Computed values

[r²SCAN+rVV10] Y2GeTe4 (C2): magnetic moment = 0.00 Bohr magnetons per atom
[r²SCAN+U+rVV10] LaFeSnO5 (P21/c): crystal density = 5.55 g cm⁻³, E_compound − E_competing phases = 150 meV per atom
[DFT-r2SCAN] Y3HfPt4PbBi3 (I222): modulus of elasticity in shear = 48 GPa, modulus of elasticity = 125 GPa
[r²SCAN+U] Fe12ThO20 (F23): bulk modulus = 62 GPa